Computed values

According to DFT-LDA, TiCoCl6 [R-3] (lattice fixed to that of MnTiCl6) has a net magnetic moment of 0.4 μB per atom.
According to MACE-MPA-0 (machine-learned potential), ordered Hf0.5Zr0.5CoB3 [C2/m] (remark: without LO-TO splitting) has a highest zone-center phonon frequency of 767 cm⁻¹.
According to r2SCAN meta-GGA, La2MgSiSe6 [R-3] has a lattice constant a of 7.241 Å, a lattice constant c of 16.16 Å, a density of 5.457 g/cm³ and a mean distance to the nearest neighbour of 2.586 Å.
According to revTPSS, Au3Mg [I4/mmm] (+2% uniaxial strain along [001]) has a density of states within about 0.2 eV of the Fermi level of 0.302 states/eV per atom and a mean Fermi velocity of 11.27 10⁵ m/s.
At the DFT (PBEsol) level, In2CaTe4 [I422] (biaxially strained by -1.5% in the (001) plane) shows a hole mass (harmonic mean over directions) of 0.400 m_e, an energy relative to the unstrained cell of 3.069 meV/atom and a mean in-plane stress, positive in tension of -0.919 GPa.
According to DFT (PBEsol), La4PSe3 [I4/mmm] has a volume of 27 Å³ per atom.
At the HSE06 hybrid DFT level, NiFe3Co4 [P-4m2] (under 3 GPa pressure) shows a calculated band gap of 0.0 eV.
At the r2SCAN+SOC level, ordered AlZrSe1.5S1.5 [Pm] shows a density of states within about 0.2 eV of the Fermi level of 0.370 states/eV per atom.